- monoclinic In4Sr3BaAs2P2 (space group Cm, #8), superlattice with 2/2 periodicity: PET-MAD-S 1.6 (machine-learned potential) formation energy -0.9 eV atom⁻¹
- tetragonal WNi4CoFe2 (space group P4/mmm, #123), superlattice with 1/1 periodicity: GAM formation energy 0.1 eV atom⁻¹
- monoclinic SnZrS2TeSe (space group Pc, #7), superlattice with 2/2 periodicity: rSCAN (remark: doubtful: it includes the strain energy of another functional's geometry) formation energy -0.9 eV atom⁻¹
- hexagonal Pt2B (space group P6_3/mmc, #194): AM05 (remark: doubtful: it includes the strain energy of another functional's geometry) formation energy -0.2 eV atom⁻¹